DFT results

## Rb2BeSiO4 (F-43m)
G₀W₀@r2SCAN (with r2SCAN's spin-orbit coupling added) results
theoretical minimum direct band gap (G0W0+SOC): 7.92 eV
theoretical direct QP gap minus fundamental QP gap (G_0W_0, SOC included): 0.00 eV

## HfZr2Cl6 (Cm)
G₀W₀@r2SCAN (with r2SCAN's spin-orbit coupling added) results
theoretical minimum direct band gap (G0W0+SOC): 1.81 eV
theoretical direct QP gap minus fundamental QP gap (G_0W_0, SOC included): 0.33 eV